First-principles data

Within AM05, MnPt2Sn intermetallic in #225 is found to have a net spin moment of 1.04 Bohr magnetons per atom.

Within r2SCAN, ZrOsCoGa intermetallic in #216 is found to have a DOS near E_F (about ±0.2 eV) of 0.206 states/eV per atom, a ⟨v_F⟩ of 2.119 10⁵ m/s, a Hill shear modulus of 95.81 GPa, a Hill-averaged Young's modulus of 249.2 GPa, an elastic stiffness c11 of 323.0 GPa and an elastic stiffness c12 of 151.0 GPa.

Ag2Al in Immm was studied in SCAN, where its DOS near E_F (about ±0.4 eV) equals 0.233 states/eV per atom.

FGaS in #156 (under 2 GPa pressure) was studied in r²SCAN+D3(BJ), where its hole effective mass m_h* harmonically averaged over directions equals 1.723 m_0.

Within r²SCAN+D3(BJ), Ti2Se3Te in P-6m2 (-2.4% uniaxial strain along [0001]) is found to have an average transverse strain of 0.293 %.

antifluorite Mg2Ge in Fm-3m (+2% uniaxial strain along [001]) was studied in LDA, where its strong-absorption edge at α = 10 × 10⁴ cm⁻¹ equals 1.521 eV, its R(589 nm) equals 52.80 %, its refractive index n (λ = 589 nm) equals 5.921, its optical extinction coefficient at a wavelength of 589 nm equals 1.507, its refractive index n (λ = 193 nm) equals 0.398 and its optical extinction coefficient at a wavelength of 193 nm equals 2.064. In the lab, unstrained Mg2Ge (Fm-3m) shows a refractive index of 3.9 (at 550 nm, approximate value).

Within MS1, Mo3Se3Te5V in #156 (under 6 GPa pressure) is found to have a net spin moment of 0.07 Bohr magnetons per atom.

BaPbHf2O6 (barium lead hafnium oxide) in #225 was studied in r2SCAN, where its E_f equals -3.19 eV per atom.

Within r²SCAN+D3(BJ), SSeW in #156 is found to have an atomic volume of 19.2 Å^3/atom.

MgNa2S3SeZr in #6 was studied in HSE06, where its theoretical energy gap equals 1.78 eV.

Within HSE06, TaVTi2Se8 in P-1 is found to have a net spin moment of 0.17 Bohr magnetons per atom.

Within PET-MAD-S 1.6 (machine-learned potential), Ga2B3N5 in Cm is found to have a Hill shear modulus of 203.9 GPa, a Hill-averaged Young's modulus of 495.1 GPa, a ν_VRH of 0.214, a hardness (Vickers, empirical estimate) of 30.78 GPa, an aggregate compressional wave velocity V_P of 10.44 km s⁻¹ and a polycrystalline transverse sound velocity of 6.298 km s⁻¹.

pyrochlore Ca2O7Ta2 (under biaxial strain of +2% in the (001) plane) was studied in HSE06, where its theoretical lowest direct bandgap equals 3.676 eV, its hole effective mass m_h* harmonically averaged over directions equals 1.728 m_0, its strain-induced change in total energy equals 9.649 meV atom⁻¹ and its ⟨σ_∥⟩ (tension positive) equals 6.106 GPa.

Hf5RhRu4 in P4/mmm (-1% biaxial strain in the (001) plane) was studied in r2SCAN, where its a equals 3.205 Å, its c lattice constant equals 16.16 Å, its calculated density equals 14.00 g/cm³, its mean nearest-neighbour distance equals 2.775 Å, its minimum first-shell distance around Rh equals 2.791 Å and its d_max from Rh to its first coordination shell equals 2.791 Å.

Within r2SCAN, CoPd2 intermetallic in #139 is found to have a compression modulus of 171 GPa.

TiIr2 intermetallic in #227 was studied in r²SCAN+D3(BJ)-ATM, where its E_f equals -0.41 eV per atom.

Within OFR2, Ti15Cd6Bi2As in Fmmm is found to have a theoretical energy gap of 0.00 eV.

Within PBE+U, Cr2MnFeO6 (chromium manganese iron oxide) in #15 is found to have a largest local spin magnetic moment μ_spin of 4.250 Bohr magnetons.

CaYAu2Ga4 in Amm2 was studied in PET-MAD-S 1.6 (machine-learned potential), where its compression modulus equals 84 GPa.

Within r²SCAN+D3(BJ), C8H14O4 in P1 (remark: doubtful) is found to have a hole effective mass m_h* harmonically averaged over directions of 3.893 m_0.

Within TASK, AsOF in Cc (+3% biaxial strain in the (100) plane) is found to have a hole effective mass m_h* harmonically averaged over directions of 1.798 m_0.

Within HSE06, GdGa2Sb (gadolinium gallium antimonide) in #123 (remark: doubtful: it includes the strain energy of another functional's geometry) is found to have an E_f of -0.53 eV per atom.

Pb5STe4 in #166 ((11-20) plane strained biaxially by +2.25%, remaining dimensions unchanged) was studied in HSE06, where its theoretical lowest direct bandgap equals 1.168 eV.

Within r2SCAN, Ga2MgS2Se2 in #1 is found to have an average electron effective mass of 0.25 m_0.

Within LDA, LaMnTiSi2 (lanthanum manganese titanium silicide) in #119 is found to have a DOS near E_F (about ±0.2 eV) of 0.567 states/eV per atom, a DOS spin polarization near E_F of -42.26 %, a Hill shear modulus of 54.20 GPa, a Hill-averaged Young's modulus of 141.0 GPa, an elastic stiffness c11 of 149.0 GPa and an elastic stiffness c12 of 108.8 GPa.

Within LDA, PbZrO3 (lead zirconium oxide) in #167 is found to have a hole effective mass m_h* harmonically averaged over directions of 0.697 m_0.

Within r2SCAN, Ag3AsO4 in C2/c (remark: doubtful: two programs disagree under PBEsol) is found to have an E_f of -0.78 eV per atom. Measurements on Ag3AsO4 (P-43n) find a formation enthalpy of -0.82175 eV/atom (298.15 K).

F2H2Sn in #15 was studied in r²SCAN+D3(BJ), where its c lattice constant equals 6.900 Å, its calculated density equals 4.255 g/cm³, its mean nearest-neighbour distance equals 1.839 Å and its β angle of the conventional unit cell equals 103.6 °.

Cu2RhBr6 (copper rhodium bromide) in #148 was studied in rVV10 (remark: doubtful: the cell is unstable against strain in DFT), where its elastic stiffness c11 equals 37.60 GPa, its elastic stiffness c12 equals 57.85 GPa, its elastic stiffness c13 equals 16.35 GPa, its elastic stiffness c33 equals 30.38 GPa and its elastic stiffness c44 equals 2.23 GPa.

Within r2SCAN, CoNi2PdGe4 (cobalt nickel palladium germanide) in #6 (keeping the CoPt2PdGe4 lattice) is found to have a DOS near E_F (about ±0.2 eV) of 0.382 states/eV per atom.

Sr2MgHg3 intermetallic in #8 was studied in HSE06, where its DOS near E_F (about ±0.2 eV) equals 0.560 states/eV per atom.

CrBr2 (chromium bromide) in #12 was studied in PBEsol+SOC, where its largest local spin magnetic moment μ_spin equals 3.717 Bohr magnetons and its largest magnitude of the atomic orbital moment μ_L equals 0.006 Bohr magnetons.